DFT results

1. iridium cluster (n = 4) on a bare TaC(100) substrate, unreacted with the surface: PBEsol (remark: the same calculation in r2SCAN+rVV10 missed its lab check) energy of the heaped or upright form less the flat-lying form 0.46 eV
2. Co_6 cluster on uncovered β-Si3N4(0001), unreacted with the surface: rev-vdW-DF2 (remark: the same calculation in r2SCAN+rVV10 missed its lab check; an atom lies within the surface; the surface is metastable, as it has a lower form) energy of the heaped or upright form less the flat-lying form 0.99 eV
3. a 6-atom Al cluster on a free monolayer of MoS2, with one top S in 16 missing, unreacted with the surface: PBEsol (remark: the same calculation in r2SCAN+rVV10 missed its lab check; the flat form isn't level) energy of the heaped or upright form less the flat-lying form -0.10 eV
4. a 4-atom Ti cluster on bare Si(100), with buckled dimers (p(2×2)), unreacted with the surface: rev-vdW-DF2 (remark: the same calculation in r2SCAN+rVV10 missed its lab check; may include a change of the surface itself; an atom lies within the surface; a much lower form may have been missed; the flat form isn't level) energy of the heaped or upright form less the flat-lying form 1.25 eV
5. a 4-atom Ag cluster on bare AlN(10-10), unreacted with the surface: rev-vdW-DF2 (remark: the same calculation in r2SCAN+rVV10 missed its lab check) energy of the heaped or upright form less the flat-lying form 0.39 eV
6. rhodium cluster (n = 5) on a bare TiC(100) substrate, unreacted with the surface: r2SCAN+rVV10 (remark: this method missed its lab check; a larger cell may hold a lower, longer shape; rests on an intact structure that is metastable against reacting with the surface) energy of the heaped or upright form less the flat-lying form 0.48 eV
7. a 5-atom Ni cluster on bare MgO(100), unreacted with the surface: PBEsol (remark: the same calculation in r2SCAN+rVV10 missed its lab check; the flat form isn't level) energy of the heaped or upright form less the flat-lying form -1.53 eV
8. platinum cluster (n = 5) on a bare GaN(10-10) substrate, unreacted with the surface: r2SCAN+rVV10 (remark: this method missed its lab check; a larger cell may hold a lower, longer shape) energy of the heaped or upright form less the flat-lying form 0.19 eV
9. Ru_3 cluster on a 1T-PtSe2 monolayer, unreacted with the surface: r2SCAN+rVV10 (remark: this method missed its lab check; rests on an intact structure that is metastable against reacting with the surface; the flat form isn't level) energy of the heaped or upright form less the flat-lying form 0.17 eV
10. cluster of 6 Au atoms on a 1L h-BN sheet, unreacted with the surface: rev-vdW-DF2 (remark: the same calculation in r2SCAN+rVV10 missed its lab check) energy of the heaped or upright form less the flat-lying form 0.12 eV
11. adsorbed platinum cluster of 4 atoms on single-layer WS2, unreacted with the surface: PBEsol (remark: the same calculation in r2SCAN+rVV10 missed its lab check) energy of the heaped or upright form less the flat-lying form -1.48 eV
12. a 4-atom Ru cluster on Pt(111), unreacted with the surface: RPBE (remark: the same calculation in r2SCAN+rVV10 missed its lab check) energy of the heaped or upright form less the flat-lying form 0.90 eV
13. adsorbed titanium cluster of 5 atoms on single-layer WSe2, unreacted with the surface: rev-vdW-DF2 (remark: the same calculation in r2SCAN+rVV10 missed its lab check; rests on an intact structure that is metastable against reacting with the surface) energy of the heaped or upright form less the flat-lying form -0.85 eV
14. 2-atom Au cluster on the Cu(100) surface, unreacted with the surface: r2SCAN+rVV10 (remark: this method missed its lab check) energy of the heaped or upright form less the flat-lying form 1.90 eV
15. Bi_5 on bare β-Mo2N-type tetragonal W2N(001), unreacted with the surface: PBEsol (remark: the same calculation in r2SCAN+rVV10 missed its lab check; a much lower form may have been missed; the surface is metastable, as it has a lower form) energy of the heaped or upright form less the flat-lying form 3.87 eV
16. a 6-atom Al cluster on 4H-SiC(0001), with one H on each top Si atom, unreacted with the surface: r2SCAN+rVV10 (remark: this method missed its lab check; a larger cell may hold a lower, longer shape) energy of the heaped or upright form less the flat-lying form -1.01 eV